| Formula | Space group | Case | Method | Remark | Result |
|---|---|---|---|---|---|
| LiBaAs | No. 187 | Li<sub>i</sub> center | r2SCAN+rVV10 with HSE06 band edges | further charges may be stable | unpaired electron count at charge +1 0.00; unpaired electron count at charge 0 1 |
| BiSc<sub>2</sub>IrO<sub>8</sub>(010) surface | No. 65 | terminated by 2 O over BiSc<sub>2</sub>IrO<sub>4</sub> | r²SCAN | - | surface energy σ 0.74 J/m² |